Crystal	Symmetry	Method	Remark	Result
AgNi$_{2}$Ba$_{2}$	Immm, no. 71	r2SCAN meta-GGA	-	average partial charge on barium by Bader partitioning 1.06 e; average partial charge on nickel by Bader partitioning -0.71 e; average partial charge on silver by Bader partitioning -0.70 e
HgIn2Bi	Fm-3m	r2SCAN+rVV10	-	Drude plasma frequency 6.84 eV; r.m.s. Fermi speed 12.8 ×10⁵ m/s; ρ·λ 14.0 ×10⁻¹⁶ Ω m²
RuNb$_{11}$	Immm, no. 71	r2SCAN meta-GGA	metallic, and in good metals electrons carry most of the heat	ratio of bulk modulus to shear modulus 5.11; speed of sound (longitudinal) 5.15 km/s; transverse elastic wave velocity v$_{t}$ 2.03 km/s; Debye sound velocity v$_{D}$ 2.30 km/s; T$_{D}$ 264 K; minimum phonon thermal conductivity 0.76 W/m-K
ZnBaO$_{2}$	R$\bar{3}$m, no. 166	r2SCAN + SOC	-	energy separation of the spin-split valence bands 0.00 meV; valence-band spin-splitting constant 0.00 eV Å; conduction-band spin splitting 0.00 meV; conduction-band spin-splitting coefficient α 0.00 eV Å